DFT results

With r2SCAN meta-GGA, we obtain for Sc3ZrPt12 (space group #123) a density of states at the Fermi energy of 0.59 per eV per atom.

With r2SCAN meta-GGA, we obtain for La2Rh2Zn3 (space group #12) a density of states at the Fermi energy of 0.47 per eV per atom.

With r2SCAN+U, we obtain for BaHoFe2O5 (space group #51) an electron effective mass me* along the c direction of 0.69 m₀, a me* along a of 1.4 m₀ and an effective mass of electrons along the crystallographic b axis of 2.9 m₀.

Calculations on K4U3Si4O17 (space group #12) with r2SCAN+U yield a K 3p orbital occupancy per atom of 6.0, a potassium 3p band centre (filled states only, valence band top at zero) of -14.35 eV, a U 6d orbital occupancy per atom of 1.5, a uranium 6d band centre (filled states only, valence band top at zero) of -5.32 eV, a U 5f orbital occupancy per atom of 2.6 and a uranium 5f band centre (filled states only, valence band top at zero) of -2.33 eV.

With HSE06 hybrid DFT, we obtain for KLi2PbF8 (space group #2) a calculated band-gap energy of 4.25 eV.

With r2SCAN meta-GGA, we obtain for La6In2Sb (space group #189) an average atomic basin volume of lanthanum from Bader analysis of 30.9 Å^3, an average atomic basin volume of indium from Bader analysis of 43.4 Å^3 and an average atomic basin volume of antimony from Bader analysis of 41.7 Å^3.

Calculations on Sc5Co4Ni (space group #123) with r2SCAN meta-GGA yield an ε1 at 633 nm of 5.0 and a dielectric loss factor ε″ at 633 nm wavelength of 13.

Calculations on La4N3 (space group #166) with r2SCAN+rVV10 yield an average atomic basin volume of lanthanum from Bader analysis of 25.3 Å^3 and an average atomic basin volume of nitrogen from Bader analysis of 16.2 Å^3.

Calculations on EuCu2Sn2 (space group #12) with r2SCAN meta-GGA yield an elastic stiffness C44 of 49.9 GPa, an elastic stiffness C55 of 34.1 GPa, an elastic stiffness C66 of 27.8 GPa, an elastic stiffness C15 of -7.8 GPa, an elastic stiffness C25 of 10.4 GPa and an elastic stiffness C35 of -11.0 GPa.

With r2SCAN+U, we obtain for Ca2CoNb2O8 (space group #15) a zz component of the Ca electric-field-gradient tensor in its principal axis system of 4.20 ×10²¹ V/m², a Ca quadrupolar asymmetry parameter ηQ of 0.71, a magnitude of e²qQ/h at the Ca site of 4.14 MHz, a highest NQR transition frequency for Ca of 0.840 MHz, a zz component of the Co electric-field-gradient tensor in its principal axis system of 8.48 ×10²¹ V/m² and a Co quadrupolar asymmetry parameter ηQ of 0.21.

Calculations on Sr4GeTeBr2 (space group #10) with r2SCAN+rVV10 yield an E_hull of 36 meV atom⁻¹, a cohesive energy Ec of 3.81 eV per atom, a crystallographic density Dx of 4.23 g cm⁻³ and a SOC-corrected formation energy of -1.639 eV per atom.

With r2SCAN + spin-orbit coupling, we obtain for Rb2Bi2Ga2O7 (space group P-3m1) a VB spin splitting of 0.00 meV, a valence-band linear Rashba/Dresselhaus spin-splitting coefficient of 0.00 eV Å, a magnitude of the conduction-band spin splitting of 0.00 meV and a spin-splitting parameter α of the conduction band of 0.00 eV Å.

With r2SCAN meta-GGA, we obtain for MnZr2S4 (space group #12) a Mn–S nearest-neighbor distance of 2.50 angstrom and a Zr–S nearest-neighbor distance of 2.57 angstrom.

With r2SCAN meta-GGA, we obtain for ScPt9In2 (space group #123) a bulk resistivity times mean free path along the axis where the product is largest of 15.8 ×10⁻¹⁶ Ω m².

With r2SCAN meta-GGA, we obtain for MgPt2B (space group #180) an atomic volume of 14.9 Å^3/atom.

Calculations on Na2PrErTe4 (space group #10) with r2SCAN+rVV10 (remark: 4f levels left out) yield an E_hull of 7 meV atom⁻¹, a crystallographic density Dx of 5.62 g cm⁻³ and a SOC-corrected formation energy of -1.543 eV per atom.

Calculations on Cs2Li2BaBr6 (space group #12) with r2SCAN+rVV10 yield a zz component of the Cs electric-field-gradient tensor in its principal axis system of -2.35 ×10²¹ V/m², a Cs quadrupolar asymmetry parameter ηQ of 0.40, a magnitude of e²qQ/h at the Cs site of 0.195 MHz, a highest NQR transition frequency for Cs of 0.041 MHz, a zz component of the Li electric-field-gradient tensor in its principal axis system of 0.23 ×10²¹ V/m² and a Li quadrupolar asymmetry parameter ηQ of 0.12.

With r2SCAN meta-GGA, we obtain for SrPd2ZnAl (space group #119) an interband ε2 at 0.5 eV of 57, an interband ε2 at 0.75 eV of 36, an interband ε2 at 1 eV of 31, an interband ε2 at 1.25 eV of 30, an interband ε2 at 1.5 eV of 21 and an interband ε2 at 2 eV of 9.0.

With r2SCAN meta-GGA, we obtain for Bi3HfNbO9 (space group #4) an energy separation ΔE to the next valence band of 0.04 eV.

With r2SCAN meta-GGA, we obtain for HfPt4Al3 (space group #166) a width of the energy range where the principal components of Re ε differ in sign of 0.00 eV and an average interband dielectric loss factor ε″ over the 800–2500 nm band of 41.

Calculations on Ag2MoCl6 (space group P-1) with r2SCAN+U+rVV10 shifted to the HSE06 gap yield a calculated blueshift of the absorption onset from the bandgap of 0.26 eV, an energy at which direct absorption first reaches 10 per micrometre of 1.97 eV, a direct absorption coefficient at 589 nm of 14 per μm and an ideal PCE at 0.5 μm absorber thickness (direct transitions only) of 24.9 %.

With r2SCAN+rVV10, we obtain for Co2Se (space group Cmcm) a density of states at the Fermi energy of 0.75 per eV per atom.

With r2SCAN meta-GGA, we obtain for Ti4Nb2Ge3N3 (space group C2/c) a mean Bader charge on titanium atoms of 1.52 e, a mean Bader charge on niobium atoms of 1.26 e, a mean Bader charge on germanium atoms of -1.02 e and a mean Bader charge on nitrogen atoms of -1.84 e.

Calculations on CaYPt4 (space group #216) with r2SCAN meta-GGA yield an optical reflectivity R at 450 nm of 59 %, an optical reflectivity R at 550 nm of 57 %, an optical reflectivity R at 633 nm of 52 % and an optical reflectivity R at 650 nm of 51 %.